Relaxed structures from a DFT study of Ga on Al's site at the Sb core of the 30° Shockley partial in AlSb (F-43m)

They can include metastable forms and reference structures, such as a clean host or a free molecule. Learned potentials proposed many of the starting structures, and made any amorphous part.

The defect in the dipole's cell (Al287GaSb288, charge -2), relaxed in r2SCAN:
576
Lattice="23.3494 -21.4254 1.0394 22.1577 21.4254 -0.9375 0 0 17.4789" pbc="T T T"
Sb 13.613 10.244 -0.402
Al 16.153 11.128 -0.264
Al 31.303 11.184 -0.326
Sb 18.724 6.677 -0.214
Sb 26.315 6.68 -0.179
Al 21.253 7.562 -0.177
Al 28.829 7.576 -0.237
Sb 21.234 10.239 -0.191
Sb 28.8 10.25 -0.239
Al 23.76 11.132 -0.184
Sb 16.183 13.811 -0.234
Al 18.723 14.696 -0.155
Al 26.297 14.709 -0.175
Al 18.781 3.999 -0.142
Al 26.385 4.006 -0.12
Sb 23.773 13.808 -0.144
Sb 18.79 17.372 -0.061
Sb 26.347 17.383 -0.093
Al 24.008 0.438 0.033
Al 21.33 18.279 -0.032
Sb 13.903 -0.46 0.133
Al 16.408 0.44 0.053
Al 14.078 -3.123 0.287
Al 29.269 -3.117 0.251
Sb 31.913 -7.564 0.419
Sb 34.464 -3.91 0.415
Al 11.629 -6.643 0.503
Al 34.444 -6.616 0.522
Sb 11.572 -3.966 0.512
Sb 9.135 -7.584 0.65
Al 6.72 -3.141 0.776
Al 37.024 -3.066 0.911
Sb 6.913 -0.464 0.931
Al 4.415 0.451 1.027
Sb 44.87 -0.465 1.179
Al 42.382 0.448 1.24
Sb 4.631 3.128 1.318
Sb 37.189 -0.405 1.369
Al 7.197 3.999 1.392
Sb 7.245 6.686 1.491
Al 37.577 4.082 1.617
Sb 37.621 6.743 1.655
Al 9.797 7.539 1.692
Sb 12.402 3.035 1.827
Sb 35.069 3.262 1.809
Al 32.586 7.636 1.803
Sb 32.568 10.296 1.83
Al 12.344 11.167 1.758
Sb 14.9 6.66 1.867
Sb 30.095 6.688 1.938
Sb 17.428 10.238 1.933
Al 14.93 3.97 1.952
Al 30.158 4.012 2.002
Sb 22.527 6.674 2.014
Al 17.434 7.556 1.957
Al 25.048 7.564 2.006
Sb 25.019 10.238 1.997
Al 19.961 11.128 1.991
Al 27.537 11.134 1.956
Sb 19.983 13.806 2.031
Sb 27.536 13.803 1.998
Al 22.514 14.703 2.05
Sb 32.739 -0.452 2.117
Sb 20.074 3.113 2.061
Sb 27.653 3.112 2.067
Al 22.593 3.999 2.077
Sb 22.574 17.379 2.141
Al 25.106 18.291 2.115
Sb 17.723 -0.452 2.236
Sb 25.305 -0.458 2.214
Al 20.226 0.441 2.211
Al 27.813 0.439 2.178
Al 12.589 0.379 2.327
Sb 20.397 -18.297 2.397
Al 22.921 -17.394 2.362
Sb 22.993 -14.717 2.443
Al 22.991 -6.688 2.446
Sb 22.93 -4.015 2.37
Al 17.854 -3.123 2.385
Al 25.45 -3.129 2.377
Al 17.974 -13.802 2.505
Al 25.523 -13.825 2.455
Sb 17.978 -11.133 2.53
Sb 25.548 -11.147 2.483
Al 28.083 -10.266 2.53
Al 20.495 -10.247 2.483
Sb 20.472 -7.575 2.461
Sb 28.074 -7.586 2.498
Al 15.413 -6.689 2.533
Sb 15.352 -4.022 2.469
Sb 30.564 -4.012 2.477
Al 33.09 -3.077 2.53
Al 12.927 -10.245 2.646
Al 30.606 -6.691 2.579
Al 35.051 0.723 2.616
Sb 33.167 -11.185 2.685
Sb 12.901 -7.578 2.656
Sb 35.716 -7.558 2.739
Al 10.394 -3.099 2.802
Al 7.889 -6.716 2.864
Sb 7.908 -4.06 2.949
Al 38.265 -6.703 2.98
Sb 38.323 -4.023 3.071
Al 40.887 -3.146 3.172
Sb 3.119 -0.45 3.201
Al 8.128 0.444 3.171
Al 0.617 0.452 3.279
Sb 41.139 -0.476 3.405
Al 38.646 0.398 3.508
Sb 10.479 -0.58 3.575
Sb 8.453 3.102 3.593
Sb 38.8 3.099 3.75
Al 11.045 3.893 3.937
Sb 11.065 6.607 3.912
Al 36.363 7.63 3.851
Al 33.867 4.188 4.003
Sb 33.827 6.827 3.994
Al 13.598 7.541 4.025
Sb 13.61 10.241 3.969
Al 31.309 11.147 4.042
Al 28.831 7.573 4.129
Sb 28.797 10.242 4.129
Al 16.148 11.131 4.107
Sb 16.175 13.818 4.139
Sb 16.261 3.095 4.168
Sb 31.425 3.112 4.174
Al 18.782 3.998 4.227
Al 26.383 4 4.246
Sb 18.724 6.675 4.155
Sb 26.318 6.674 4.187
Al 21.252 7.561 4.192
Sb 21.231 10.237 4.178
Al 23.757 11.13 4.186
Sb 23.766 13.805 4.226
Al 18.716 14.699 4.219
Al 26.289 14.705 4.197
Al 31.52 0.415 4.326
Sb 23.873 3.108 4.27
Sb 18.776 17.376 4.32
Sb 26.33 17.379 4.284
Al 21.317 18.283 4.339
Sb 21.526 -0.453 4.397
Sb 29.023 -0.46 4.406
Al 16.493 0.427 4.437
Al 24.031 0.436 4.385
Sb 24.169 -18.293 4.537
Al 26.713 -17.398 4.549
Al 21.651 -3.124 4.541
Sb 14.01 -0.474 4.504
Al 19.144 -17.4 4.599
Sb 26.785 -14.717 4.638
Al 21.734 -13.825 4.635
Sb 24.262 -7.582 4.64
Al 19.203 -6.687 4.643
Sb 19.142 -4.016 4.568
Sb 26.733 -4.025 4.584
Al 29.256 -3.123 4.627
Sb 19.215 -14.721 4.672
Al 29.329 -13.836 4.709
Sb 21.753 -11.147 4.664
Sb 29.36 -11.148 4.73
Al 24.278 -10.258 4.664
Al 16.717 -10.247 4.722
Sb 16.692 -7.58 4.704
Al 26.79 -6.7 4.669
Al 14.106 -3.144 4.674
Sb 14.204 -11.137 4.805
Al 31.902 -10.259 4.846
Sb 31.916 -7.561 4.789
Sb 34.48 -3.909 4.779
Al 11.671 -6.762 4.899
Al 34.45 -6.616 4.888
Sb 11.641 -4.118 4.919
Sb 9.145 -7.62 5.022
Al 6.689 -3.126 5.156
Al 35.106 0.723 5.231
Al 37.062 -3.1 5.259
Sb 6.813 -0.443 5.33
Al 4.339 0.462 5.428
Sb 44.837 -0.458 5.551
Al 42.334 0.447 5.634
Sb 37.415 -0.472 5.716
Sb 4.614 3.135 5.698
Al 7.181 4.006 5.771
Al 37.602 4.085 5.95
Sb 7.239 6.689 5.87
Sb 37.627 6.745 6.012
Sb 35.111 3.239 6.132
Al 9.793 7.537 6.063
Al 12.341 11.168 6.127
Sb 12.387 3.013 6.189
Sb 14.893 6.644 6.234
Al 32.579 7.634 6.21
Sb 32.568 10.288 6.219
Al 14.927 3.951 6.316
Al 30.147 4.011 6.34
Sb 30.088 6.686 6.308
Al 17.429 7.547 6.324
Sb 17.423 10.23 6.3
Al 27.533 11.12 6.326
Sb 20.085 3.113 6.427
Sb 27.644 3.109 6.436
Al 22.602 4 6.446
Sb 22.53 6.674 6.382
Al 25.05 7.56 6.372
Sb 25.015 10.232 6.366
Al 19.958 11.12 6.36
Sb 19.979 13.797 6.398
Sb 27.523 13.787 6.367
Al 22.507 14.696 6.419
Sb 32.955 -0.391 6.472
Sb 22.56 17.371 6.508
Al 25.085 18.285 6.487
Sb 17.805 -0.462 6.605
Sb 25.275 -0.463 6.598
Al 20.286 0.444 6.581
Al 27.772 0.436 6.575
Al 22.911 -17.394 6.734
Sb 22.926 -4.017 6.74
Al 25.444 -3.132 6.748
Al 12.635 0.358 6.664
Sb 20.384 -18.297 6.771
Sb 22.989 -14.716 6.813
Al 25.52 -13.823 6.824
Sb 20.471 -7.576 6.831
Al 22.989 -6.69 6.816
Sb 15.395 -4.047 6.837
Sb 30.588 -3.99 6.843
Al 17.888 -3.134 6.757
Al 17.978 -13.801 6.869
Sb 17.979 -11.133 6.898
Sb 25.549 -11.143 6.853
Al 28.085 -10.259 6.905
Al 20.495 -10.247 6.852
Sb 28.082 -7.576 6.87
Al 15.437 -6.715 6.905
Al 30.617 -6.674 6.947
Al 33.12 -3.041 6.888
Al 12.949 -10.316 7.022
Sb 12.952 -7.673 7.032
Sb 33.165 -11.186 7.057
Sb 35.71 -7.557 7.112
Al 7.878 -6.748 7.224
Al 10.402 -3.292 7.162
Sb 7.874 -4.091 7.314
Al 38.257 -6.699 7.36
Sb 38.303 -4.017 7.467
Al 40.863 -3.134 7.551
Sb 3.065 -0.457 7.582
Al 0.587 0.458 7.644
Al 7.988 0.451 7.582
Sb 10.375 -0.68 7.769
Sb 41.046 -0.455 7.811
Al 38.544 0.479 7.958
Sb 8.457 3.09 7.966
Sb 38.778 3.155 8.135
Al 36.371 7.594 8.228
Al 11.06 3.889 8.31
Al 33.863 4.058 8.348
Sb 11.065 6.601 8.281
Sb 13.609 10.239 8.335
Sb 33.853 6.727 8.355
Al 13.6 7.539 8.391
Al 31.299 11.153 8.413
Sb 16.273 3.101 8.531
Sb 31.387 3.134 8.534
Sb 18.728 6.678 8.523
Al 28.827 7.562 8.502
Sb 21.23 10.237 8.548
Sb 28.794 10.233 8.5
Al 16.149 11.124 8.474
Sb 16.178 13.807 8.504
Al 31.601 0.472 8.616
Sb 23.876 3.108 8.643
Al 18.793 4.002 8.592
Al 26.387 4.002 8.619
Sb 26.313 6.674 8.56
Al 21.256 7.562 8.561
Al 23.756 11.127 8.556
Sb 23.76 13.802 8.597
Al 18.717 14.693 8.584
Al 26.282 14.699 8.566
Sb 29.093 -0.451 8.744
Sb 18.778 17.37 8.678
Sb 26.312 17.371 8.652
Al 21.315 18.278 8.708
Sb 14.089 -0.491 8.803
Sb 21.529 -0.455 8.79
Al 16.55 0.437 8.768
Al 24.025 0.436 8.774
Sb 24.162 -18.289 8.909
Al 26.703 -17.388 8.926
Sb 19.151 -4.023 8.95
Al 21.658 -3.127 8.918
Al 19.141 -17.391 8.975
Sb 19.21 -14.713 9.046
Sb 26.78 -14.71 9.011
Al 21.731 -13.82 9.006
Sb 21.752 -11.143 9.035
Al 24.277 -10.254 9.034
Sb 24.263 -7.577 9.01
Al 19.207 -6.694 9.02
Al 26.792 -6.693 9.039
Sb 26.739 -4.016 8.953
Al 14.138 -3.166 9.024
Al 29.267 -3.118 8.991
Al 29.327 -13.84 9.091
Sb 29.359 -11.152 9.104
Al 16.716 -10.262 9.098
Sb 16.699 -7.594 9.086
Sb 14.21 -11.174 9.197
Al 31.899 -10.26 9.217
Sb 31.911 -7.562 9.16
Al 11.693 -6.859 9.239
Sb 11.707 -4.235 9.249
Sb 34.463 -3.909 9.154
Al 34.443 -6.615 9.261
Sb 9.139 -7.62 9.388
Al 6.666 -3.134 9.525
Al 37.025 -3.064 9.649
Sb 6.723 -0.451 9.741
Al 4.265 0.472 9.803
Sb 44.842 -0.465 9.913
Al 42.36 0.45 9.975
Sb 37.193 -0.403 10.107
Sb 4.609 3.135 10.07
Al 7.193 3.974 10.161
Sb 7.242 6.666 10.245
Al 37.577 4.082 10.362
Sb 37.619 6.743 10.408
Al 9.793 7.531 10.435
Al 32.586 7.624 10.544
Al 12.342 11.165 10.496
Sb 12.439 3.052 10.557
Sb 35.069 3.262 10.551
Sb 14.909 6.671 10.601
Sb 32.571 10.28 10.571
Al 14.963 3.987 10.682
Al 30.157 4.006 10.744
Sb 30.093 6.681 10.679
Al 17.443 7.562 10.694
Al 25.049 7.563 10.745
Sb 17.428 10.241 10.672
Sb 25.017 10.235 10.736
Al 19.961 11.127 10.731
Al 27.536 11.126 10.694
Sb 27.531 13.794 10.732
Sb 10.434 -0.687 10.763
Sb 20.082 3.114 10.799
Sb 27.652 3.109 10.809
Al 22.599 4.001 10.815
Sb 22.529 6.674 10.753
Sb 19.976 13.805 10.771
Al 22.505 14.698 10.791
Sb 32.74 -0.451 10.858
Al 27.812 0.437 10.923
Sb 22.553 17.373 10.882
Al 25.078 18.283 10.859
Sb 17.777 -0.458 10.985
Sb 25.303 -0.458 10.966
Al 12.833 0.413 10.961
Al 20.264 0.445 10.96
Sb 20.387 -18.295 11.138
Al 22.909 -17.389 11.105
Sb 22.931 -4.015 11.118
Al 17.885 -3.129 11.128
Al 25.45 -3.129 11.12
Sb 22.987 -14.712 11.183
Al 17.973 -13.804 11.249
Al 25.516 -13.821 11.197
Sb 25.545 -11.143 11.223
Al 20.494 -10.247 11.227
Sb 20.472 -7.575 11.21
Sb 28.072 -7.584 11.241
Al 22.991 -6.688 11.19
Sb 15.391 -4.041 11.214
Sb 30.563 -4.011 11.218
Sb 17.977 -11.134 11.278
Al 28.08 -10.263 11.276
Al 15.433 -6.71 11.275
Al 30.605 -6.69 11.32
Al 33.089 -3.076 11.27
Sb 33.165 -11.191 11.425
Al 12.949 -10.313 11.402
Sb 12.948 -7.667 11.421
Al 10.429 -3.29 11.394
Al 35.054 0.722 11.357
Sb 35.714 -7.56 11.478
Al 7.886 -6.732 11.593
Al 38.263 -6.704 11.719
Sb 7.895 -4.073 11.668
Sb 38.32 -4.024 11.811
Al 40.883 -3.146 11.914
Al 8.19 0.379 11.884
Sb 3.02 -0.459 11.961
Al 0.546 0.459 12.03
Sb 41.138 -0.476 12.151
Al 38.645 0.397 12.252
Sb 8.514 3.041 12.332
Sb 38.797 3.098 12.495
Sb 11.076 6.603 12.648
Al 36.364 7.632 12.612
Al 11.089 3.891 12.687
Al 33.867 4.189 12.746
Sb 33.828 6.828 12.739
Sb 13.612 10.245 12.706
Al 13.606 7.546 12.762
Al 16.151 11.134 12.846
Al 31.31 11.149 12.777
Sb 16.269 3.11 12.906
Sb 31.425 3.113 12.916
Sb 18.729 6.679 12.894
Sb 26.318 6.675 12.928
Al 21.256 7.563 12.931
Al 28.831 7.574 12.869
Sb 21.234 10.239 12.917
Sb 28.799 10.243 12.868
Al 23.759 11.13 12.925
Sb 16.174 13.819 12.879
Al 26.289 14.705 12.932
Sb 23.871 3.109 13.012
Al 18.791 4.003 12.965
Al 26.382 4 12.987
Sb 23.767 13.805 12.963
Al 18.716 14.699 12.961
Sb 26.333 17.377 13.011
Al 16.489 0.441 13.138
Al 24.025 0.438 13.139
Al 31.522 0.416 13.068
Sb 18.774 17.376 13.062
Al 21.314 18.282 13.086
Sb 14.012 -0.469 13.21
Sb 21.518 -0.45 13.165
Sb 29.024 -0.459 13.15
Sb 24.156 -18.289 13.28
Al 19.14 -17.4 13.342
Al 26.701 -17.389 13.298
Sb 19.142 -4.012 13.327
Sb 26.732 -4.023 13.328
Al 21.652 -3.122 13.29
Sb 19.213 -14.72 13.417
Sb 26.779 -14.71 13.381
Al 21.732 -13.824 13.379
Sb 21.752 -11.146 13.408
Al 24.276 -10.257 13.407
Sb 24.261 -7.581 13.383
Al 19.202 -6.684 13.394
Al 26.789 -6.697 13.411
Al 14.107 -3.144 13.383
Al 29.256 -3.122 13.369
Al 29.329 -13.844 13.458
Sb 29.361 -11.154 13.471
Al 16.715 -10.243 13.473
Sb 16.69 -7.575 13.464
Sb 31.915 -7.564 13.528
Sb 34.48 -3.91 13.519
Sb 14.205 -11.136 13.589
Al 31.901 -10.262 13.586
Al 11.671 -6.756 13.592
Al 34.449 -6.618 13.628
Sb 11.643 -4.109 13.605
Sb 9.147 -7.617 13.751
Al 6.691 -3.121 13.888
Al 37.062 -3.102 14
Sb 6.794 -0.44 14.04
Al 35.109 0.722 13.973
Al 4.319 0.463 14.123
Sb 44.823 -0.461 14.319
Al 42.324 0.445 14.388
Sb 4.625 3.129 14.427
Sb 37.417 -0.475 14.46
Al 7.213 3.958 14.51
Sb 7.25 6.655 14.601
Al 37.602 4.084 14.697
Sb 37.629 6.744 14.766
Al 9.798 7.53 14.8
Sb 12.431 3.047 14.937
Sb 35.112 3.238 14.874
Al 12.342 11.165 14.867
Sb 10.294 -0.616 14.958
Sb 14.908 6.672 14.972
Sb 30.09 6.694 15.049
Al 32.581 7.648 14.951
Sb 17.431 10.242 15.04
Sb 32.566 10.305 14.961
Al 14.948 3.987 15.057
Al 30.147 4.018 15.081
Sb 22.529 6.674 15.124
Al 17.441 7.562 15.064
Al 25.05 7.564 15.113
Sb 25.02 10.237 15.106
Al 19.965 11.127 15.1
Al 27.538 11.132 15.064
Sb 19.987 13.804 15.138
Sb 27.535 13.802 15.101
Sb 32.958 -0.391 15.212
Sb 20.076 3.115 15.172
Sb 27.645 3.113 15.178
Al 22.596 3.999 15.188
Al 22.517 14.701 15.159
Sb 22.577 17.376 15.247
Al 25.107 18.287 15.223
Sb 25.275 -0.46 15.345
Al 20.227 0.444 15.331
Al 27.772 0.44 15.318
Sb 17.719 -0.445 15.366
Al 12.67 0.384 15.361
Sb 20.381 -18.299 15.513
Al 22.907 -17.393 15.478
Sb 22.925 -4.016 15.487
Al 17.86 -3.117 15.501
Al 25.444 -3.13 15.492
Sb 22.988 -14.716 15.555
Al 17.978 -13.799 15.614
Al 25.519 -13.822 15.569
Sb 17.979 -11.13 15.646
Sb 25.55 -11.143 15.593
Al 28.085 -10.257 15.642
Al 20.495 -10.246 15.596
Sb 20.47 -7.574 15.578
Sb 28.084 -7.575 15.608
Al 15.412 -6.684 15.649
Al 22.988 -6.689 15.56
Sb 15.359 -4.014 15.585
Sb 30.59 -3.99 15.582
Al 33.121 -3.042 15.628
Al 30.619 -6.675 15.686
Sb 33.167 -11.192 15.793
Al 12.929 -10.243 15.78
Sb 12.904 -7.577 15.799
Ga 10.386 -3.106 15.766
Sb 35.71 -7.559 15.851
Al 7.891 -6.72 15.953
Sb 7.916 -4.066 16.024
Al 38.258 -6.7 16.101
Sb 38.304 -4.018 16.208
Al 8.216 0.404 16.226
Al 40.865 -3.136 16.295
Sb 3.113 -0.456 16.322
Al 0.623 0.453 16.392
Sb 41.047 -0.458 16.564
Al 38.545 0.475 16.705
Sb 8.493 3.066 16.708
Sb 38.782 3.149 16.876
Sb 11.072 6.61 17.019
Al 36.363 7.62 16.968
Al 11.07 3.9 17.052
Al 33.864 4.065 17.088
Sb 33.852 6.735 17.095
Al 13.604 7.545 17.133
Sb 16.254 3.11 17.279
Sb 31.389 3.138 17.273
Al 31.604 0.475 17.354
Sb 23.873 3.11 17.384
Sb 21.504 -0.453 17.525
Sb 29.097 -0.45 17.482
Sb 24.173 -18.292 17.644
Al 19.143 -17.393 17.717
Al 26.716 -17.396 17.658
Sb 26.787 -14.716 17.748
Al 21.733 -13.822 17.748
Sb 24.267 -7.578 17.749
Sb 19.132 -4.014 17.689
Sb 26.742 -4.016 17.692
Al 21.643 -3.124 17.657
Sb 19.213 -14.715 17.786
Al 29.334 -13.843 17.813
Sb 29.362 -11.154 17.834
Sb 21.756 -11.144 17.775
Al 24.28 -10.255 17.774
Al 16.709 -10.246 17.837
Sb 16.682 -7.576 17.824
Al 19.195 -6.686 17.759
Al 26.795 -6.693 17.777
Sb 14.196 -11.139 17.936
Al 31.902 -10.262 17.953
